[PET-MAD, anharmonic (SCPH), static frequency at 300 K, on a structure that the potential relaxed and DFT didn't] ScCuSe2 (space group P21/m, no. 11), temperature: 300: static SCPH frequency of the lowest zone-center optical mode at 300 K using an MLIP = 55 cm⁻¹